[DFT (PBEsol)] Mn2CaAs2 in P4/nmm (remark: not the ground state): volume = 17.7 Å³ per atom
[MACE-MPA-0 (machine-learned potential)] ordered Ta3Ga0.5Al0.5 in P-6m2 (remark: without LO-TO splitting): highest zone-center phonon frequency = 235 cm⁻¹
[r²SCAN+D3(BJ)] PtVSe2Te2 in P3m1: volume = 23.3 Å³ per atom
[DFT (r2SCAN)] Cr2C in Fddd, under biaxial strain of -1.5% in the (001) plane: volume = 8.6 Å³ per atom
[r²SCAN+rVV10] Pt3CrSe8 in C2/m: formation energy = -0.49 eV per atom
[DFT (r2SCAN)] B5N3As2 in Cm, under biaxial strain of -2% in the (001) plane: volume = 8.4 Å³ per atom
[MACE-MPA-0 (machine-learned potential)] Ti4InC2O in P-6m2: volume = 12.6 Å³ per atom
[DFT (r2SCAN)] Pb4CdS4Se in R3m, +2.25% uniaxial deformation along [11-20], cell otherwise fixed (remark: doubtful): mean electron effective mass = 0.19 electron masses
[DFT (r2SCAN)] CdPbF4 in P4/mmm, at 10 GPa: volume = 13.8 Å³ per atom
[DFT (r2SCAN)] Pb4HgS3Se2 in I4/mmm: formation energy = -0.55 eV per atom
[SevenNet-l3i5 (machine-learned potential)] Ti2NbO6 in P312 (remark: without LO-TO splitting): highest zone-center phonon frequency = 608 cm⁻¹
[MACE-MPA-0 (machine-learned potential)] Cu3YLa2O6 in C2/m (remark: without LO-TO splitting): highest zone-center phonon frequency = 634 cm⁻¹
[OFR2] BiCu3S4 in I-42m: density of states within about 0.2 eV of the Fermi level = 0.648 states/eV per atom
[DFT (r2SCAN)] Al3CuCo in I4mm, in the RuCuAl3 lattice: density of states within about 0.2 eV of the Fermi level = 0.192 states/eV per atom, spin polarisation near the Fermi level = -3.62 %, largest spin moment on one atom = 1.081 μB
[PET-OMat-S (machine-learned potential)] Co3Fe2Mn5 in P4/mmm (remark: without LO-TO splitting): highest zone-center phonon frequency = 300 cm⁻¹
[DFT (r2SCAN)] WTaHfN3 in P3m1: volume = 10.8 Å³ per atom
[r²SCAN+rVV10] MnI3 in P63/mcm: largest spin moment on one atom = 4.051 μB
[DFT (PBEsol)] ordered Sn1.5Ge3.5Pb in Cm: volume = 28.4 Å³ per atom
[DFT (PBEsol)] PtCoFe14 in I4/mmm: density of states within about 0.4 eV of the Fermi level = 0.834 states/eV per atom, spin polarisation near the Fermi level = 7.72 %, largest spin moment on one atom = 2.495 μB
[PET-OMat-S (machine-learned potential)] Zn6SSe2Te3 in Pm, +3% (001) biaxial strain, out-of-plane dimension fixed: energy relative to the unstrained cell = 16.24 meV/atom, mean in-plane stress, positive in tension = 3.125 GPa
[DFT-LDA] TaW2Se4Te2 in P3m1, in the W2VSe4Te2 lattice: density of states within about 0.2 eV of the Fermi level = 0.542 states/eV per atom
[AM05] VB in Pnma: density of states within about 0.2 eV of the Fermi level = 0.267 states/eV per atom
[PBEsol+DMFT] 2H-CrCuO2: largest lasting moment of a d shell in the paramagnet = 2.915 μB, largest instantaneous moment of a d shell = 3.058 μB
[DFT-LDA] Hg3GeO4 in P1: hole mass (harmonic mean over directions) = 1.175 m_e
[PET-OMat-S (machine-learned potential)] Ti2Fe2RhPdAl2 in P-4m2: formation energy = -0.67 eV per atom
[DFT-LDA] Ga7Nb10 in P-31m (remark: doubtful: it includes the strain energy of another functional's geometry): formation energy = -0.34 eV per atom
[DFT (r2SCAN)] ZnZr2N in Cmcm: density of states within about 0.2 eV of the Fermi level = 0.449 states/eV per atom, shear modulus (Hill average) = 94.86 GPa, Young's modulus (Hill average) = 234.8 GPa, Poisson's ratio (Hill average) = 0.238, longitudinal speed of sound in a polycrystal = 6.292 km/s, transverse speed of sound in a polycrystal = 3.690 km/s
[hybrid DFT (HSE06)] W3VSe5Te3 in P3m1 (remark: doubtful: it includes the strain energy of another functional's geometry): formation energy = -0.27 eV per atom
[DFT (PBEsol)] CrO in P42/mmc, under biaxial strain of -0.8% in the (001) plane: strain normal to the (001) plane = 0.653 %
[vdW-DF2] FeCrSr4O6 in C2/m: largest spin moment on one atom = 3.254 μB
[SevenNet-l3i5 (machine-learned potential)] ordered InP0.375Sb0.625 in C222 (remark: without LO-TO splitting): highest zone-center phonon frequency = 183 cm⁻¹
[hybrid DFT (HSE06)] SnAlCo4Mn2 in R-3m, in the Mn2Co4AlGe lattice: density of states within about 0.2 eV of the Fermi level = 0.439 states/eV per atom, spin polarisation near the Fermi level = -46.43 %, largest spin moment on one atom = 3.852 μB